Calculated properties

According to LAK on r2SCAN geometries, a Ga atom (with a share of the trapped electrons; neighbours O at 1.84, 1.87 and 1.90 Å; nearest metal In at 2.61 Å; 1.88 Å from the defect) at an O vacancy (charge 0; the missing O was bonded to 2 In and 1 Ga; nearest metals In at 1.5 Å, Ga at 1.9 Å, Zn at 3.0 Å, In at 3.1 Å and Ga at 3.4 Å) in low-density amorphous InGaZnO<sub>4</sub> (4.75 g/cm³) (remark: such values missed their lab check; a learned potential made the glass; includes a lasting rearrangement of the glass) has a ⁷¹Ga quadrupolar coupling constant C_Q of 10.4 MHz and an EFG asymmetry parameter η of 0.85.